First-principles data

At the PBEsol on HSE06 geometries level, a F_O-F_O pair in alpha-Al₂O₃ (R-3c, no. 167) (charge -1, spin 1/2, about C1 symmetry, nucleus: O with 4 Al at 1.80 to 2.06 Å, 2.97 Å from the atom with the most spin) (remark: this charge is never the stable one; the sign means little, as η is near 1) shows a ¹⁷O quadrupolar coupling constant C_Q of 2.18 MHz.
At the r2SCAN on HSE06 geometries level, Ge on Zr's site next to interstitial F in monoclinic ZrO2 (P21/c) (charge 0, spin 1/2, about C1 symmetry, nucleus: O with 1 O at 2.07 Å and 3 Zr at 2.21 to 2.25 Å, part of the defect and with the most spin) (remark: a lower, rearranged state exists) shows a ¹⁷O quadrupolar coupling constant C_Q of -8.50 MHz and a Voronoi spin population of the atom of 0.585 electrons.